## clean C54-TiSi₂(001) slab, surface Ti atom (bonded to H and 8 Si, and to C of the adsorbate; 0.1 Å above the adsorbate-free surface's top heavy atom) beside intact adsorbed GaMe3, adsorbate coverage of 0.64 per nm²
r2SCAN ΔSCF on r2SCAN+rVV10 geometries results
remark: its lab check passed, but had no case like this; the thin slab distorts; the surface is metastable, as it has a lower form; its calibration, in a metal, may not carry over; at best metastable, as a reacted form is lower
Ti 2p3/2 binding energy (referenced to the Fermi level, calibrated to one measured line): 454.02 eV

## gaseous SiCl2, name: silicon dichloride
r2SCAN-D4//ωB97X-D3(BJ) results
remark: this method's mean absolute error is over its lab check's limit
first vertical ionization energy: 9.79 eV
AEA: 1.34 eV

## gas-phase reaction Al(CH2CHCH2)I2 → Al(CH2CHCH)I + HI
r2SCAN-D4//PBE0-D3(BJ) results
remark: the same calculation in ωB97M-V missed its lab check on main-group barriers; the saddle lies below the separated products
activation enthalpy ΔH‡ at 298 K, one step: 213.6 kJ mol⁻¹

## Ge-O bond breaking by H₃PO₄(aq) in SiGe modeled as a GeH₂(SiH₃)-OH cluster, microsolvated by 3 extra waters, 1 mol/L etchant, associative route
r2SCAN-D4/SMD//B3LYP-D4 results
remark: this method missed its lab check; the change with temperature is unreliable
log10(k_Eyring/s⁻¹) per bond at 80 °C with 1 mol/L etchant: 5.1
log10(k_Eyring/s⁻¹) per bond at 160 °C with 1 mol/L etchant: 4.9

## AlH(Me-amd) on Al₃Sc(111) terminated by both Al and Sc, Me-amd: N,N'-dimethylacetamidinate
rev-vdW-DF2 results
net atoms-in-molecules (AIM) charge of the adsorbate: -0.10 e
work function change upon adsorption at one adsorbate per 1.16 nm²: -1.02 eV
highest harmonic wavenumber of the adsorbate: 3052 cm-1

## (0001) surface of β-Si₃N₄ with NH₂ and NH coverages of 6.0 and 6.0 nm⁻², N atom (in C7H13N2Zr; bonded to 2 C and Zr; accepting an H bond from N) of the adsorbed product of the step N-Zr(C5H5)(NMe2)2* + NH3 → N-Zr(C5H5)(NH2)(NMe2)* + HNMe2 (earlier: ZrCp(NMe2)3 binds at N-H and loses NMe2 as HNMe2), adsorbate coverage of 0.67 per nm²
HSE06 ΔSCF on r2SCAN+rVV10 geometries results
remark: not checked against measurements; the product may have lower forms
ΔBE(N 1s) relative to N bound to 2 C and Zr in CpZr(NMe2)3 vapor: -1.17 eV

## low-density amorphous structure of InGaZnO₄ at 5.24 grams per cubic centimetre, O atom (bonded to 1 In and 2 Ga at 1.84 to 2.10 Å), defect-free quenched configuration #5
r2SCAN with semicore states results
remark: such values missed their lab check; a learned potential made the glass
¹⁷O quadrupole coupling constant (C_Q): 5.39 MHz

## dissociation of adsorbed Mo(NH₃)Br₂ into adsorbed Mo(NH₂)Br₂ and H on Mo/N-terminated β-Mo₂N(001)
harmonic transition-state theory on rev-vdW-DF2 results
remark: this method missed its lab check on barriers; the barrier may be too low, as DFT didn't follow the whole path
200 °C forward rate constant, log10(k/s⁻¹): 2.8
300 °C forward rate constant, log10(k/s⁻¹): 4.5
400 °C forward rate constant, log10(k/s⁻¹): 5.7
base-10 logarithm of the per-site reverse rate constant in s⁻¹ at 300 °C and unit coverages: 0.8

## 3C-SiC (F-43m) with Al on 6.25% of the C sites (3.0×10²¹ cm⁻³), periodic array of neutral dopants, at the undoped r2SCAN lattice, no spin-orbit coupling
TASK on r2SCAN geometries results
remark: not checked against measurements; its carriers are neither clearly free nor bound; the valence band edge is ill-defined
calculated mean energy of the second-lowest minority-spin impurity band in the gap (above the valence band edge): 1.44 eV
calculated bottom of the second-lowest minority-spin impurity band in the gap (above the valence band edge): 1.04 eV
calculated top of the second-lowest minority-spin impurity band in the gap (above the valence band edge): 1.82 eV
filling of the second-lowest minority-spin impurity band in the gap: 53 %
share on Al of the second-lowest minority-spin impurity band in the gap: 20 %
2nd-lowest minority-spin in-gap IB weight on Al's neighbors: 30 %

## gas-phase ion-pair formation e⁻ + InH2(NMe2) → InH2⁺ + NMe2⁻ + e⁻
B2GP-PLYP-D3(BJ)//ωB97X-D3(BJ) results
remark: not checked against measurements
reaction threshold energy from thermochemistry at 0 K: 8.96 eV

## freestanding Hf₀.₅Zr₀.₅O₂ membrane with (001) faces and 12 cation layers, derived from the polar oIII polymorph (Pca2_1), polar c axis, layer-by-layer Hf/Zr ordering, OH⁻ and H⁺ adsorbed on the positive and negative faces respectively, each at 1 per 26 Å²
r2SCAN+rVV10 results
remark: not checked against measurements
distance between cation planes 1 and 2, counting from the positively polarised side: 2.430 angstrom
distance between cation planes 2 and 3, counting from the positively polarised side: 2.515 angstrom
distance between cation planes 3 and 4, counting from the positively polarised side: 2.519 angstrom
distance between cation planes 4 and 5, counting from the positively polarised side: 2.525 angstrom
distance between cation planes 5 and 6, counting from the positively polarised side: 2.526 angstrom
distance between cation planes 6 and 7, counting from the positively polarised side: 2.527 angstrom

## technetium–hafnium neutral-atom pair in isolation, lowest state found, a positive value means Hf is the positive end of the dipole
scalar-relativistic r2SCAN results
μ at 0.35 Å separation: -1.03 D
μ at 0.4 Å separation: 1.17 D
μ at 0.45 Å separation: -0.80 D
μ at 0.5 Å separation: 1.81 D
μ at 0.6 Å separation: -1.49 D
μ at 0.7 Å separation: -1.08 D

## solid Cu(C7H11N2)(C5H12Si) (C7H11N2 has SMILES CC([NH-])=CC1=NCCC1, C5H12Si has SMILES C=C[Si](C)(C)C), 4 formula units per primitive cell of the P21/c molecular crystal
r2SCAN-D4//rev-vdW-DF2 results
remark: the same calculation in rev-vdW-DF2 missed its lab check on differences between like compounds; melting and decomposition are ignored; this method overstates metal-organics' vapor pressures, on average over tenfold
log₁₀[p_vap(25 °C)/Pa]: -0.1
log₁₀[p_vap(50 °C)/Pa]: 1.2
log₁₀[p_vap(100 °C)/Pa]: 3.4
log₁₀[p_vap(150 °C)/Pa]: 5.0
temperature giving 1 Torr saturation vapor pressure over the solid: 342 K

## α-quartz O₂Si (P3₂21), H-vacancy pair (Hᵢ–Vac_Si), charge -2, spin 1/2, about C1 symmetry, nucleus: O with 1 Si at 1.64 Å, with the most spin
HSE06 hybrid DFT results
isotropic hyperfine parameter a for ¹⁷O: -45.5 MHz
¹⁷O axial hyperfine parameter b with A∥ = a + 2b: -135 MHz
e²qQ/h for ¹⁷O: -13.5 MHz
asymmetry parameter η: 0.46
Voronoi spin population of the atom: 0.883 electrons
s-projected spin magnetization within the atom's PAW sphere: 0.012 electrons

## a-HfO₂ (6.7 OH/nm²), bis(ethylcyclopentadienyl)ruthenium adsorbed on a full inhibitor layer of butylphosphonic acid (bound by BuPO3H2 + OH* → PC4H10O3* + H2O; 3.3 per nm²), lateral cell area: 1.19 nm²
r2SCAN+rVV10 results
remark: one patch of a glass that a learned potential made
min. d(H···H) between adsorbate and inhibitor: 2.19 angstrom
elevation of the precursor's Ru above the highest non-hydrogen atom of the undisturbed layer: 2.2 angstrom
total Bader charge of the adsorbed molecule: 0.01 e

## hydrogen interstitial (H_i) in a-In-Ga-Zn-O with In:Ga:Zn = 3:1:2, sample #7 (168 atoms), Fermi level at the CBM, relative to ½H₂
HSE06 (relaxed in HSE06) results
remark: a learned potential made the glass; the activation energy is too high, to judge by measurements
sum of the lowest formation energy and the long-range migration barrier, charge +1: 0.21 eV

## (110) face of NiAl in the CsCl structure carrying 0.25 monolayer of its constituent atoms distributed randomly over lattice sites, averaged over 2 configurations, surface cell area 93 Å²
LAK + Boltzmann transport results
remark: the same calculation in r2SCAN missed its lab check on pure metals
non-specularity 1 − p of electron scattering (0 if specular): 0.671
excess resistivity × film thickness per surface, thick-film limit, mean over current directions: 9.34 μΩ cm nm
surface-scattering contribution to the resistivity–thickness product per surface, thick-film limit, current along [001]: 7.08 μΩ cm nm
surface-scattering contribution to the resistivity–thickness product per surface, thick-film limit, current along [11̄0]: 11.59 μΩ cm nm

## gaseous AlMeEt, name: ethyl(methyl)aluminium
binary-encounter-Bethe (BEB) theory on Hartree-Fock orbitals with an ωB97M-V threshold results
remark: not checked against measurements
Maxwellian electron-impact ionization rate coefficient at Te = 2 eV: 1e-15 m³/s
Maxwellian electron-impact ionization rate coefficient at Te = 3 eV: 5e-15 m³/s
Maxwellian electron-impact ionization rate coefficient at Te = 5 eV: 2.3e-14 m³/s
Maxwellian electron-impact ionization rate coefficient at Te = 10 eV: 1e-13 m³/s

## unmodified gold (111), ordered monolayer of the phosphonic acid C8H19O3P (R-PO(OH)2 → RPO3* + H2, R = octyl), grafting density 4.58 molecules/nm², 1 per simulation cell
rev-vdW-DF2 results
remark: this kind of calculation missed its lab check; such changes were mostly too negative; without the herringbone reconstruction
work function shift ΔΦ on coating: -0.05 eV

## the reaction Al(CH3)2Cl2* + RuCl3* → Ru(CH3)Cl3* + Al(CH3)Cl2* on Al-terminated RuAl(100)
harmonic transition-state theory on optB88-vdW//rev-vdW-DF2 results
remark: the same calculation in rev-vdW-DF2 missed its lab check on barriers; a bond is so stretched that an adsorbate may be little more than its pieces; the barrier may be far too high, as the path may not begin at the reactant's lowest pose; only an estimate, as no saddle converged
base-10 logarithm of the per-site forward rate constant in s⁻¹ at 200 °C and unit coverages: 1.9
base-10 logarithm of the per-site forward rate constant in s⁻¹ at 300 °C and unit coverages: 3.8
base-10 logarithm of the per-site forward rate constant in s⁻¹ at 400 °C and unit coverages: 5.1

## otherwise H-passivated Si(001)-(2×1) surface, band of the symmetric Si-H stretch of SiH3 bonded to Si (one mode per cell) at the reacting site after the step Si2H6(g) → Si2H5* + H* (at the two atoms of one dimer (bare Si and bare Si)), lateral cell size 2.4 nm²
r2SCAN+rVV10 results
remark: the product may have lower forms
bond length averaged over the stretching bonds: 1.486 angstrom
axial component of the bond's Cartesian interatomic force constant: 16.5 eV/Å²

## GaN (wurtzite), Gd content 16.7% of cation sites, (0001) thin film under -3% biaxial strain, one quasirandom Ga₄₀Gd₈N₄₈ supercell
DFT (PBEsol) results
remark: the same calculation in HSE06 missed its lab check; 4f levels left out
calculated energy gap (counting any defect levels): 1.8 eV

## gas-phase dissociative electron attachment e⁻ + Zr(CF3)(OMe)3 → Zr(CF3)(OMe)2 + OCH3⁻
B2GP-PLYP-D3(BJ)//ωB97X-D3(BJ) results
remark: not checked against measurements
reaction threshold energy from thermochemistry at 0 K: 3.55 eV

## Mo(110), with half a layer of O in threefold hollows (2×1), O atom (in CO; bonded to C) of reacted Mo(CO)6 (split into C5MoO5 (on Mo and O) and CO (on Mo)), coverage 0.89 per nm²
r2SCAN on r2SCAN+rVV10 geometries results
remark: other products may be lower
Q_Bader of O (ground state): -1.11 e
QTAIM charge of O in the presence of the core hole, including the hole's charge: -0.73 e
screening electrons gained by the adsorbate with the core hole (Bader count, which overstates charge transfer): 1.02

## the second intermediate in the aqueous cleavage of the Ga-P bond of Ga(OH)2(H2O)-PH2 (a cluster model of GaP) by HCl, 3 further explicit waters, etchant at 1 mol/L, its parts already together, a path on which the metal first binds the new group; at this point: with the bond whole and a new group other than water on the metal
B3LYP-D4/C-PCM results
d(Ga–P) for the bond to the leaving group: 2.652 angstrom
Ga-Cl bond length (entering group): 2.247 angstrom
angle between the newly bound group and the leaving group at the reaction center: 91 degrees

## the gas-phase ion-pair formation e⁻ + Fe(C4H6)(CO)2 → Fe(C4H6)(CO)⁻ + CO⁺ + e⁻, ligand: butadiene
PBE0-D3(BJ)//ωB97X-D3(BJ) results
remark: not checked against measurements; a ground state's spin is unsure
reaction threshold energy from thermochemistry at 0 K: 14.30 eV

## gas-phase dissociative ionization e⁻ + InCl3(NCMe) → InCl2(NCMe)⁺ + Cl + 2 e⁻, NCMe: acetonitrile
r2SCAN-D4//ωB97X-D3(BJ) results
remark: not checked against measurements
reaction threshold energy from thermochemistry at 0 K: 10.65 eV

## zinc-blende TeZn, H-N pair (Hᵢ–N_Te), charge 0, C3v symmetry, local vibrational mode: the highest of 5, mainly a stretch of N-H
PBEsol at r2SCAN's lattice results
ω_harm (64-site cell, 1 k-point): 3275 cm-1

## atomic nitrogen occupying a subsurface interstice of nickel/silicon-terminated NiSi(111), axes b < a < c, the most weakly bound atom of an adsorbed layer of 10.4 N atoms/nm² (8 per cell), with the others left on the surface, most stable site up to 2.15 Å deep
r2SCAN+rVV10 on rescaled rev-vdW-DF2 geometries results
remark: the same calculation in rev-vdW-DF2 missed its lab check on pure metals; a whole plane shifted sideways, so it may depend on the slab's size; metastable, as a structure with a displaced host atom lies lower
ΔE relative to on-surface N: 0.42 eV

## SiBrI₃ on the Si-terminated (110) surface of Mo₃Si
detailed balance with unit sticking on rev-vdW-DF2 results
remark: this method missed its lab check on binding energies
log10 of the desorption rate constant in s⁻¹ at 200 °C: -8.2
log10 of the desorption rate constant in s⁻¹ at 300 °C: -3.8
log10 of the desorption rate constant in s⁻¹ at 400 °C: -0.7

## Sr-substituted ZnO in the layered hexagonal phase, kept flat, with Sr at 8.33% cation-site occupancy, fully relaxed, single Zn₄₄Sr₄O₄₈ SQS
HSE06 on r2SCAN+rVV10 geometries results
remark: not checked against measurements
energy relative to the wurtzite phase: 137.6 meV per formula unit

## O atom loss from gaseous NiOI to form NiI
B2GP-PLYP-D3(BJ)//ωB97X-D3(BJ) results
remark: not checked against measurements; the double hybrid and the other functionals disagree
ΔE_diss(0 K): 2.33 eV